First-principles data

We ran r2SCAN on the (110) surface plane of fluorite-type ScH₂ (6.7 Å thick) and found that its WF is 2.04 eV. We ran PBEsol on the (112̄0) surface plane of hexagonal CuCo (P6̄m2, #187) (7.4 Å thick) and found that its WF is 4.54 eV. When a (110) film of NiAl (about 8 Å thick, with Si for the outermost Al) is calculated with vdW-DF, the WF is 4.81 eV. We ran PBEsol on the (001) surface of Ni3In2Sb2 (C2/m) (9.9 Å film) and found that its WF is 3.94 eV. When the (100) surface plane of tetragonal RhLaGe₃ (I4mm, #107) (6.6 Å thick) is calculated with PBEsol, the WF is 4.03 eV. We ran r2SCAN on the (100) surface plane of monoclinic Al₃Co₂ (C2/m, #12) (14.8 Å thick) (remark: doubtful: the cells may differ in a second way, such as a distortion that only some of them made, so their differences needn't come from the stated change) and found that its WF is 3.84 eV. When a (110)-cut slab of NiPtSi₂ (thickness of about 9 Å, with substitution of the outermost Ni by Co) is calculated with PBE, the WF is 4.83 eV. When a Nb-for-W substitution (Nb_{W}) in a sheet of ordered W₀.₅Mo₀.₅O₃ (substitution level 1/4) is calculated with PBEsol (remark: doubtful), the WF is 9.13 eV.